DFT results

Within DFT (r2SCAN), Ca3GeO5 (P63mc) is found to have a lattice thermal conductivity in its best direction at 300 K by the Boltzmann equation in r2SCAN of 4.37 W/(m K).

Within r2SCAN+rVV10, AgBe2AlTe4 (I-42m) is found to have a lattice thermal conductivity in its best direction at 300 K by the Boltzmann equation in r2SCAN of 7.20 W/(m K).

Cd3Se2S (Cc) was studied in DFT (r2SCAN), where its lattice thermal conductivity in its best direction at 300 K by the Boltzmann equation in r2SCAN equals 7.06 W/(m K), its mean lattice thermal conductivity with one isotope of each element at 300 K by the Boltzmann equation in r2SCAN equals 6.81 W/(m K), its share of the heat-carrying phonons' scattering that is by four-phonon collisions at 300 K by the Boltzmann equation in r2SCAN equals 37.0 %, its free path beyond which half of the heat is carried at 300 K by the Boltzmann equation in r2SCAN equals 230.4 nm, its lattice thermal conductivity along a at 300 K by the Boltzmann equation in r2SCAN equals 6.95 W/(m K) and its lattice thermal conductivity along b at 300 K by the Boltzmann equation in r2SCAN equals 6.29 W/(m K).

Within DFT (r2SCAN), CsLaZnTe3 (Cmcm) is found to have a lattice thermal conductivity in its best direction at 300 K by the Boltzmann equation in r2SCAN of 1.15 W/(m K) and a rise in the lattice thermal conductivity in r2SCAN at 300 K with one isotope of each element of 0.5 %.

La2SeS2 (P-3m1) was studied in DFT (r2SCAN), where its lattice thermal conductivity in its best direction at 300 K by the Boltzmann equation in r2SCAN equals 2.86 W/(m K).

ZnIn2SnO6 (Ibca) (temperature: 300) was studied in DFT (r2SCAN), where its lattice thermal conductivity in its best direction at 300 K by the Boltzmann equation in r2SCAN equals 5.55 W/(m K), its mean lattice thermal conductivity with one isotope of each element at 300 K by the Boltzmann equation in r2SCAN equals 5.44 W/(m K), its share of the heat-carrying phonons' scattering that is by four-phonon collisions at 300 K by the Boltzmann equation in r2SCAN equals 7.5 %, its free path beyond which half of the heat is carried at 300 K by the Boltzmann equation in r2SCAN equals 67.4 nm, its lattice thermal conductivity along a at 300 K by the Boltzmann equation in r2SCAN equals 5.31 W/(m K) and its lattice thermal conductivity along b at 300 K by the Boltzmann equation in r2SCAN equals 5.40 W/(m K).

Within DFT (r2SCAN), Mg2Zn3SeS4 (I-4m2) is found to have a lattice thermal conductivity in its best direction at 300 K by the Boltzmann equation in r2SCAN of 15.58 W/(m K).

Within DFT (r2SCAN), Mg2GaPN4 (Pmn21) is found to have a lattice thermal conductivity in its best direction at 300 K by the Boltzmann equation in r2SCAN of 50.37 W/(m K).

Within DFT (r2SCAN), MgHgSe2 (Pmn21) is found to have a lattice thermal conductivity in its best direction at 300 K by the Boltzmann equation in r2SCAN of 1.17 W/(m K).

Within DFT (r2SCAN), monoclinic SrNb2O6 is found to have a lattice thermal conductivity in its best direction at 300 K by the Boltzmann equation in r2SCAN of 5.08 W/(m K).

CdZn3S4 (I-42m) (temperature: 300) was studied in DFT (r2SCAN), where its lattice thermal conductivity in its best direction at 300 K by the Boltzmann equation in r2SCAN equals 14.39 W/(m K), its mean lattice thermal conductivity with one isotope of each element at 300 K by the Boltzmann equation in r2SCAN equals 14.73 W/(m K), its share of the heat-carrying phonons' scattering that is by four-phonon collisions at 300 K by the Boltzmann equation in r2SCAN equals 16.8 %, its free path beyond which half of the heat is carried at 300 K by the Boltzmann equation in r2SCAN equals 223.8 nm, its lattice thermal conductivity along a at 300 K by the Boltzmann equation in r2SCAN equals 14.39 W/(m K) and its lattice thermal conductivity along b at 300 K by the Boltzmann equation in r2SCAN equals 14.39 W/(m K).

MgCd2ZnSe4 (I-42m) (temperature: 300) was studied in r2SCAN+rVV10, where its lattice thermal conductivity in its best direction at 300 K by the Boltzmann equation in r2SCAN equals 6.08 W/(m K), its mean lattice thermal conductivity with one isotope of each element at 300 K by the Boltzmann equation in r2SCAN equals 5.93 W/(m K), its share of the heat-carrying phonons' scattering that is by four-phonon collisions at 300 K by the Boltzmann equation in r2SCAN equals 21.0 %, its free path beyond which half of the heat is carried at 300 K by the Boltzmann equation in r2SCAN equals 101.3 nm, its lattice thermal conductivity along a at 300 K by the Boltzmann equation in r2SCAN equals 6.08 W/(m K) and its lattice thermal conductivity along b at 300 K by the Boltzmann equation in r2SCAN equals 6.08 W/(m K).

Within DFT (r2SCAN), orthorhombic Cu2ZnGeS4 is found to have a lattice thermal conductivity in its best direction at 300 K by the Boltzmann equation in r2SCAN of 9.20 W/(m K).

MgHfO3 (R-3) (temperature: 300) was studied in DFT (r2SCAN), where its lattice thermal conductivity in its best direction at 300 K by the Boltzmann equation in r2SCAN equals 9.53 W/(m K), its mean lattice thermal conductivity with one isotope of each element at 300 K by the Boltzmann equation in r2SCAN equals 9.47 W/(m K), its share of the heat-carrying phonons' scattering that is by four-phonon collisions at 300 K by the Boltzmann equation in r2SCAN equals 4.2 %, its free path beyond which half of the heat is carried at 300 K by the Boltzmann equation in r2SCAN equals 88.0 nm, its lattice thermal conductivity along a at 300 K by the Boltzmann equation in r2SCAN equals 9.34 W/(m K) and its lattice thermal conductivity along b at 300 K by the Boltzmann equation in r2SCAN equals 9.34 W/(m K).

Al8SbP7 (F-43m) was studied in DFT (r2SCAN), where its lattice thermal conductivity in its best direction at 300 K by the Boltzmann equation in r2SCAN equals 43.84 W/(m K).

BaGeS3 (P21/c) was studied in DFT (r2SCAN), where its lattice thermal conductivity in its best direction at 300 K by the Boltzmann equation in r2SCAN equals 0.53 W/(m K).